DFT results

clean, distorted cubic TaN(100) surface, surface Ta atom (bonded to H and 5 N; 0.5 Å below the adsorbate-free surface's top heavy atom) beside reacted EtCOOH (split into C3H5O2 (on Ta) and H (on Ta)), coverage = 0.65/nm2 / PBEsol ΔSCF on r2SCAN+rVV10 geometries (remark: its lab check passed, but had no case like this; the thin slab distorts; the surface is metastable, as it has a lower form; the slab is probably too thin, so it may be 0.4 eV off; its calibration, in a metal, may not carry over; other products may be lower) / Ta 4f7/2 binding energy (referenced to the Fermi level, calibrated to one measured line): 23.58 eV
aqueous conversion of [Ni(H2O)6]³⁺ (octahedral, doublet) to [Ni(H2O)6]³⁺ (octahedral, quartet) / PBE0-D3(BJ)/SMD//B3LYP-D4 with no outer waters (remark: not checked against measurements) / standard Gibbs energy difference (products − reactants) at 25 °C: 21.9 kJ/mol
lanthanum disilicide (LaSi2) (space group I41/amd), C(i) center / DFT-PBEsol (remark: not checked against measurements) / relative formation energy of C (most stable site = 0) under extreme La-rich conditions, at which a native defect forms at no energy cost: 0.72 eV / relative formation energy of C (most stable site = 0) under extreme Si-rich conditions, at which a native defect forms at no energy cost: 0.00 eV / ΔEf relative to the most stable C site (midpoint chemical potentials): 0.00 eV
silanol-terminated SiO2(101) in the α-cristobalite structure, αOH = 4.9 OH/nm² (single silanols only), reaction O-SiH3* + NH3 → O-SiH2(NH2)* + H2 (co-reactant's ligand exchange; following O-H* + SiH3(NiPr2) → O-SiH3* + HNiPr2; the grafted Si is bonded to one O of the surface), 1.63 nm² slab cell / transition-state theory on r2SCAN+rVV10 (remark: this method missed its lab check on barriers; a higher saddle may lie on the way) / common logarithm of the barrier-crossing frequency per free site, in s⁻¹, from the gas at 1 Torr and 100 °C: -5.8 / common logarithm of the barrier-crossing frequency per free site, in s⁻¹, from the gas at 1 Torr and 200 °C: -4.6 / common logarithm of the barrier-crossing frequency per free site, in s⁻¹, from the gas at 1 Torr and 300 °C: -3.7 / common logarithm of the barrier-crossing frequency per free site, in s⁻¹, from the gas at 1 Torr and 400 °C: -3.2 / log10 k_ads→TS (k in s⁻¹) at 100 °C: -4.7 / log10 k_ads→TS (k in s⁻¹) at 200 °C: -1.6
t-ZrO2:Y (P42/nmc) with 6.25% Y on the cation sublattice and 1.56% charge-compensating V_O on the O sublattice, in-plane cell vectors of the polar phase's (111) plane scaled by 0% biaxial strain, own orientation of lowest energy, one special quasi-random Zr30Y2O63 cell / r2SCAN+rVV10 / average volume per cation: 33.81 Å3 / σ∥ (mean in-plane stress, tensile positive): 0.6 GPa
pristine β-Si3N4(0001), band of the rock of CH3 bonded to C (mixed with the rock of CH3 bonded to N; rock of CH2 bonded to C and N; the 2nd highest in wavenumber of 4 such; 3 modes per cell) at the reacting site after the step Hf(NEtMe)4 → Hf(NEtMe)3* + NEtMe*, lateral cell size 1.5 nm² / r2SCAN+rVV10 (remark: the product may have lower forms) / relative contribution of the named vibration to the band: 35 %
the gas-phase ion-pair formation e⁻ + MoCp2(OMe) → MoCp(OMe)⁺ + Cp⁻ + e⁻ / B2GP-PLYP-D3(BJ)//ωB97X-D3(BJ) (remark: not checked against measurements) / 0 K thermochemical limit for the reaction: 7.49 eV
interstitial fluorine in the (101)[010] symmetrical tilt boundary of θ-phase CuAl2, GB solute coverage = 1.08 atoms nm⁻² / r2SCAN + Landauer transport (remark: this method missed its lab check on pure metals' clean boundaries; a lower structure of the clean boundary exists; may not be converged) / RA_doped − RA_clean: 0.095 fΩ m² / resistance-area product: 0.764 fΩ m² / average reflection probability R: 42.7 % / ballistic Landauer conductance per unit area: 0.5594 ×10¹⁵ S/m²
amorphous InGaZnO4, O atom (neighbours Zn at 1.92 Å (which has 4 O), In at 2.09 Å (5 O), In at 2.13 Å (5 O); 2.6 Å from the defect) at an O vacancy (charge +1; the missing O was bonded to 2 In, 1 Ga and 1 Zn; nearest metals In at 1.8 Å, In at 2.1 Å, Ga at 2.1 Å, Zn at 2.7 Å and In at 3.1 Å) / DFT-r2SCAN (remark: a learned potential made the glass) / integrated s spin density within the atom's PAW sphere: 0.009 electrons / p-orbital spin population in the atom's PAW sphere: 0.048 electrons
monoclinic zirconia (space group P21/c), Re(Zr) center, total spin moment of 2 μB in the -1 charge state and 1 μB in the -2 charge state, with a metastable structure in the -2 charge state / HISS (remark: one charge is never the lowest (negative U); a lower electronic state was found; the host also self-traps holes; such values missed their lab check) / vertical transition energy for radiative hole capture, initial charge state -2: 5.07 eV
ruthenium (Ru) (space group P63/mmc), substitutional Sn solute on the Ru site at the core of a basal-slip ⟨a⟩ edge dislocation, b = 1/3⟨11-20⟩, line direction ⟨1-100⟩, slip plane (0001), one defect per 9.3 Å of dislocation line / DFT-PBEsol / distance between Sn and its closest neighboring atom at the core: 2.58 Å / net charge of Sn at the dislocation core from Löwdin population analysis: -0.30 e / distance from the dislocation core center to the most stable site: 1.8 Å / excess Voronoi cell volume at its preferred segregation site in the solute-free core: 8.9 %
gas-phase dissociative electron attachment e⁻ + Me2SO → CH3SO + CH3⁻, parent molecule: dimethyl sulfoxide / ωB97M-V//ωB97X-D3(BJ) (remark: not checked against measurements) / 0 K thermochemical limit for the reaction: 2.18 eV
4H-SiC (space group P63mc), In on C's site, on the 2b site with 4 Si neighbours at a mean 1.88 Å, in the growth that favours it most, with chemical potentials relative to the elements of 0 eV for In and -0.59 eV for C / r2SCAN with HSE06 band edges (remark: not converged with the cell's size; not checked against measurements) / E_f(q = +2, EF = E_VBM): 6.38 eV / E_f(q = +1, EF = E_VBM): 7.53 eV / E_f(q = 0, EF = E_VBM): 9.31 eV / E_f(q = -1, EF = E_VBM): 11.54 eV / defect formation energy E^f for a mid-gap Fermi level: 9.10 eV
monoclinic HfO2 (space group P21/c), Al on Hf's site, charge +1, spin 1, about C1 symmetry, nucleus: O with 3 Hf at 2.05 to 2.15 Å, 4.65 Å from the atom with the most spin / r2SCAN on HSE06 geometries (remark: a lower, rearranged state exists; the sign means little, as η is near 1) / ¹⁷O CQ: -1.09 MHz
cyclo[CCHCHCH(O)CHCH]* + O* → cyclo[CCCHCH(O)CHCH]* + OH* on Mo(110) / RPBE//rev-vdW-DF2 (remark: not checked against measurements) / reaction energy for separately adsorbed reactants and products: 0.53 eV
wurtzite aluminum nitride, Er(Al) center, BTE-RTA at 300 K, neutral defect density of 1e20 cm^-3 / PBEsol (partly with r2SCAN force constants) + T-matrix and Boltzmann transport (remark: the same calculation in r2SCAN missed its lab check) / frequency below which phonons contribute 50% of κL: 7.0 THz / phonon MFP Λ at κ_cum/κL = 50%: 44 nm